DFT results

Task: estimate the HSE06 result for interstitial Pt in HfZrO4 (P-1) (an ordered alloy) (remark: a lower state may be missing; spin-orbit coupling matters here, and is left out; less sure for a partly filled d or f shell; the host's gap may be too narrow; this method missed its lab check).
Answer: transition level (+2/+4) above Ev 0.83 eV, transition level (+2/+4) below Ec 4.62 eV, transition level (0/+2) above Ev 3.43 eV, transition level (0/+2) below Ec 2.02 eV, transition level (-2/0) above Ev 4.36 eV and transition level (-2/0) below Ec 1.09 eV